First-principles data

Calculations on the reaction Mo(CO)6 → Mo(CO)5* + CO* at a full inhibitor layer of acetic acid (bound by AcOH → C2H3O2* + ½ H2; 5.6 per nm²), less one molecule per cell, on bare TiN(100) slab (1.78 nm² periodic slab model) with optB88-vdW//r2SCAN+rVV10 (remark: not checked against measurements) yield a reaction energy to the adsorbed products, relative to the separated reactants of -0.55 eV.

With rev-vdW-DF2//r2SCAN+rVV10, we obtain for the reaction SiH2(NEt2)2 → SiH(NEt2)2* + H* (SiH2(NEt2)2 = bis(diethylamino)silane) at a full inhibitor layer of aniline (bound by aniline → C6H6N* + ½ H2; 2.7 per nm²), less one molecule per cell, on bare W(110) (1.48 nm² cell) (remark: not checked against measurements) a reaction energy to the adsorbed products, relative to the separated reactants of -2.17 eV.

With transition-state theory on optB88-vdW//r2SCAN+rVV10, we obtain for H2O adsorbed on a full inhibitor layer of 2,2,6,6-tetramethyl-3,5-heptanedione (enol) (bound by Hthd + OH* → C11H19O2* + H2O; 1.7 per nm²) on a-HfO2 slab with 6.7 surface OH per nm² (1.19 nm² periodic slab model) (remark: r2SCAN+rVV10 missed its lab check on layers' densities and losses; one patch of a glass that a learned potential made) an Arrhenius activation energy E_a,des for desorption of the intact molecule, T = 250 °C of 1.02 eV, a lg(k_des/s⁻¹), molecular desorption, T = 150 °C of 4.7, a lg(k_des/s⁻¹), molecular desorption, T = 250 °C of 7.1, a lg(k_des/s⁻¹), molecular desorption, T = 350 °C of 8.6 and a lg(k_des/s⁻¹), molecular desorption, T = 450 °C of 9.7.

With HSE06-D3(BJ)//r2SCAN+rVV10, we obtain for the reaction O-[C3H9Si]* + Co(iPr-amd)2 → O-Co(iPr-amd)* + [C3H9Si]iPr-amd (Co(iPr-amd)2 = bis(N,N'-diisopropylacetamidinato)cobalt) at a full inhibitor layer of (dimethylamino)trimethylsilane (bound by SiMe3(NMe2) + H* → SiC3H9* + C2H7N; 2.8 per nm²) on a-SiO2 slab with 4.1 surface OH per nm² (1.45 nm² periodic slab model) (remark: not checked against measurements; its electronic state is in doubt; one patch of a glass that a learned potential made; the slab has a lower form) a ΔE, separated reactants → separated products of 1.83 eV.

Calculations on an inhibitor layer of butylsilane (bound by SiH3(nBu) → SiC4H10* + H2) on bare Ru(0001) surface (surface cell area 1.57 nm², 0.6 molecules nm⁻²) with r2SCAN+rVV10 yield a mean Bader charge of the largest adsorbed fragment of a molecule of 0.50 e.